Computed values

| Formula | Theory | net charge of the adsorbed species by Bader analysis [e] | ΔΦ (after minus before adsorption) at one adsorbate per 1.05 nm² [eV] | ω_max of the adsorbate (harmonic) [cm⁻¹] |
|---|---|---|---|---|
| CH2C(CH2)N* on the Ni-terminated δ-Ni2Si(100) surface (axes b < a < c) | rev-vdW-DF2 | -1.22 | -0.24 | 3106 |